Computed values

r2SCAN+rVV10 gives interstitial H in As2Se3 (space group C2/m) a distance from the H atom to its nearest neighbour, Se (charge +1) of 1.49 Å and a distance from the H atom to its nearest neighbour, Se (charge -1) of 1.48 Å.
HSE06 hybrid DFT predicts that Ti_W + H adatom pair in a suspended 2H-WSe2 monolayer (remark: the same atoms are lower as another defect; such sites, shapes and spins missed their lab check) has a distance from the H atom to its nearest neighbour, Se (charge -1) of 1.64 Å and a Bader charge of the H atom (charge -1) of -0.07 e.